{"compound": "heavily As-doped Si₃Ge (P-4m2) with 1.56% substitution on the Ge sublattice (1.9×10²⁰ cm⁻³)", "system": "ordered alloy, neutral dopants in a periodic supercell, undoped r2SCAN lattice parameters, without SOC", "method": "r²SCAN", "remark": "the same calculation in HSE06 missed its lab check", "calculated ΔEg (undoped host, same electron density, jellium background) [eV]": 0.001}
{"compound": "Zr-substituted β-Ga₂O₃ (C2/m, Zr on Ga sites, Zr/(Zr+Ga) = 8.33 at.%, 3.2×10²¹ cm⁻³)", "system": "r2SCAN cell dimensions of the dopant-free crystal, periodic neutral dopants on 6-coordinate sites with O ligands, spin-orbit effects excluded", "method": "LAK on r2SCAN geometries", "remark": "the same calculation in HSE06 missed its lab check", "calculated ΔEg (undoped host, same electron density, jellium background) [eV]": -0.023, "absorption-edge upshift ΔE (undoped host + jellium, same electron concentration n) [eV]": 1.880, "m*_opt (undoped host + jellium, same electron concentration) [m_e]": 0.585, "bare plasma energy of the jellium-doped host at the same electron density [eV]": 2.73}
{"compound": "SiGe (space group F-43m) doped with 7.3×10²⁰ cm⁻³ P occupying 3.12% of the Si sublattice", "system": "ordered alloy, neutral dopants in a periodic supercell, undoped r2SCAN lattice parameters, without SOC", "method": "HSE06 on r2SCAN geometries", "remark": "this method missed its lab check", "calculated ΔEg (undoped host, same electron density, jellium background) [eV]": -0.026, "m*_opt (undoped host + jellium, same electron concentration) [m_e]": 0.358, "bare plasma energy of the jellium-doped host at the same electron density [eV]": 1.68}
{"compound": "2H-stacked MoSe₂ (P63/mmc) in which tantalum substitutes for 4.17% of the molybdenum atoms (impurity density 6.7×10²⁰ cm⁻³)", "system": "layered bulk, neutral dopants in a periodic supercell, undoped r2SCAN+rVV10 lattice parameters, without SOC", "method": "LAK on r2SCAN+rVV10 geometries", "remark": "the same calculation in HSE06 missed its lab check", "calculated Δ(EC − EV) of the pristine host with the same density p of jellium-compensated holes [eV]": 0.002}
{"compound": "2H-WSe₂:Ta (P63/mmc, 12.5% W-site substitution, [Ta] = 2.0×10²¹ cm⁻³)", "system": "layered bulk, neutral dopants in a periodic supercell, undoped r2SCAN+rVV10 lattice parameters, without SOC", "method": "HSE06 on r2SCAN+rVV10 geometries", "remark": "this method missed its lab check", "calculated Δ(EC − EV) of the pristine host with the same density p of jellium-compensated holes [eV]": -0.036}
{"compound": "P6_3mc ZnO with a substitutional F_O concentration of 5.9×10²⁰ cm⁻³ (1.39% of O sites)", "system": "periodic charge-neutral doping, pristine r2SCAN lattice constants, SOC not included", "method": "r²SCAN", "remark": "the same calculation in HSE06 missed its lab check", "calculated ΔEg (undoped host, same electron density, jellium background) [eV]": -0.012, "absorption-edge upshift ΔE (undoped host + jellium, same electron concentration n) [eV]": 0.947, "m*_opt (undoped host + jellium, same electron concentration) [m_e]": 0.395, "bare plasma energy of the jellium-doped host at the same electron density [eV]": 1.43}
{"compound": "Ge (Fd-3m) with Bi on 3.12% of the Ge sites (1.4×10²¹ cm⁻³)", "system": "periodic array of neutral dopants, at the undoped r2SCAN lattice, no spin-orbit coupling, conduction band edge taken at L", "method": "TASK on r2SCAN geometries", "remark": "the same calculation in HSE06 missed its lab check; the band edge that is followed isn't the host's outermost in this method", "calculated ΔEg (undoped host, same electron density, jellium background) [eV]": -0.023}
{"compound": "rhombohedral InGaZnO₄ (R3m) with Ge substituting for 25% of the Ga (3.1×10²¹ dopants per cm³)", "system": "crystalline, Ga and Zn in distinct layers, ordered neutral dopants, lattice constants fixed at pristine r2SCAN values, SOC neglected", "method": "LAK on r2SCAN geometries", "remark": "the same calculation in HSE06 missed its lab check", "calculated ΔEg (undoped host, same electron density, jellium background) [eV]": 0.034, "absorption-edge upshift ΔE (undoped host + jellium, same electron concentration n) [eV]": 2.003, "m*_opt (undoped host + jellium, same electron concentration) [m_e]": 0.644, "bare plasma energy of the jellium-doped host at the same electron density [eV]": 2.56}
{"compound": "S-doped GaN (P63mc, 2.78% of N sites substituted, 1.2×10²¹ cm⁻³)", "system": "periodic charge-neutral doping, pristine r2SCAN lattice constants, SOC not included", "method": "HSE06 on r2SCAN geometries", "remark": "this method missed its lab check", "calculated ΔEg (undoped host, same electron density, jellium background) [eV]": -0.132, "absorption-edge upshift ΔE (undoped host + jellium, same electron concentration n) [eV]": 1.437, "m*_opt (undoped host + jellium, same electron concentration) [m_e]": 0.436, "bare plasma energy of the jellium-doped host at the same electron density [eV]": 1.96}
{"compound": "InP (F-43m) with S on 6.25% of the P sites (1.2×10²¹ cm⁻³)", "system": "periodic array of neutral dopants, at the undoped r2SCAN+rVV10 lattice, no spin-orbit coupling", "method": "r²SCAN", "remark": "the same calculation in HSE06 missed its lab check", "calculated ΔEg (undoped host, same electron density, jellium background) [eV]": -0.018}
{"compound": "Sc-doped ZnO (P63mc, 6.25% of Zn sites substituted, 2.6×10²¹ cm⁻³)", "system": "periodic charge-neutral doping, pristine r2SCAN lattice constants, SOC not included", "method": "LAK on r2SCAN geometries", "remark": "the same calculation in HSE06 missed its lab check", "calculated ΔEg (undoped host, same electron density, jellium background) [eV]": -0.026, "absorption-edge upshift ΔE (undoped host + jellium, same electron concentration n) [eV]": 1.948, "m*_opt (undoped host + jellium, same electron concentration) [m_e]": 0.579, "bare plasma energy of the jellium-doped host at the same electron density [eV]": 2.51}
{"compound": "2H-stacked WSe₂ (P63/mmc) in which phosphorus substitutes for 1.56% of the selenium atoms (impurity density 5.0×10²⁰ cm⁻³)", "system": "layered bulk, neutral dopants in a periodic supercell, undoped r2SCAN+rVV10 lattice parameters, without SOC", "method": "TASK on r2SCAN+rVV10 geometries", "remark": "the same calculation in HSE06 missed its lab check", "calculated Δ(EC − EV) of the pristine host with the same density p of jellium-compensated holes [eV]": 0.003}
{"compound": "InGaZnO4 (R3m) with Ge on 25% of the In sites (3.1×10²¹ cm⁻³)", "system": "crystal with Ga and Zn in separate layers, periodic array of neutral dopants, at the undoped r2SCAN lattice, no spin-orbit coupling", "method": "r²SCAN", "remark": "the same calculation in HSE06 missed its lab check", "calculated ΔEg (undoped host, same electron density, jellium background) [eV]": -0.003, "absorption-edge upshift ΔE (undoped host + jellium, same electron concentration n) [eV]": 1.999, "m*_opt (undoped host + jellium, same electron concentration) [m_e]": 0.656, "bare plasma energy of the jellium-doped host at the same electron density [eV]": 2.54}
{"compound": "As-doped Si (Fd-3m, 3.9×10²⁰ cm⁻³, 0.781 at.% substitutional As)", "system": "periodic charge-neutral doping, pristine r2SCAN lattice constants, SOC not included", "method": "LAK on r2SCAN geometries", "remark": "the same calculation in HSE06 missed its lab check", "calculated ΔEg (undoped host, same electron density, jellium background) [eV]": -0.002, "m*_opt (undoped host + jellium, same electron concentration) [m_e]": 0.341, "bare plasma energy of the jellium-doped host at the same electron density [eV]": 1.25}
{"compound": "InGaZnO₄ (space group R3m) with 6.25% Ge substitution on the Zn sublattice (7.7×10²⁰ cm⁻³)", "system": "crystalline, Ga and Zn in distinct layers, ordered neutral dopants, lattice constants fixed at pristine r2SCAN values, SOC neglected", "method": "r²SCAN", "remark": "the same calculation in HSE06 missed its lab check", "calculated ΔEg (undoped host, same electron density, jellium background) [eV]": 0.000, "absorption-edge upshift ΔE (undoped host + jellium, same electron concentration n) [eV]": 1.447, "m*_opt (undoped host + jellium, same electron concentration) [m_e]": 0.497, "bare plasma energy of the jellium-doped host at the same electron density [eV]": 2.06}
{"compound": "rhombohedral InGaZnO₄ (R3m) with Hf substituting for 25% of the Zn (3.1×10²¹ dopants per cm³)", "system": "crystalline, Ga and Zn in distinct layers, ordered neutral dopants, lattice constants fixed at pristine r2SCAN values, SOC neglected", "method": "r²SCAN", "remark": "the same calculation in HSE06 missed its lab check", "calculated ΔEg (undoped host, same electron density, jellium background) [eV]": -0.028, "absorption-edge upshift ΔE (undoped host + jellium, same electron concentration n) [eV]": 2.698, "m*_opt (undoped host + jellium, same electron concentration) [m_e]": 0.786, "bare plasma energy of the jellium-doped host at the same electron density [eV]": 3.28}